Calculated properties

crystal, case, theory, remark, "base-10 logarithm of the reaction probability per incident gas molecule at 300 °C, if not blocked by the layer"
reaction Ru(EtCp)(dmpd)* → Ru(dmpd)* + (EtCp)* on Ru(0001) precovered with 1.3 (EtCp) per nm², "1.59 nm² cell, dmpd: 2,4-dimethylpentadienyl", harmonic transition-state theory on rev-vdW-DF2, "this method missed its lab check on clean surfaces' barriers; any barrier to entering the layer is left out; DFT didn't follow the whole path; the saddle is mainly another motion than the bond's breaking; may be too fast, as any rise to the separated fragments isn't counted", -3.8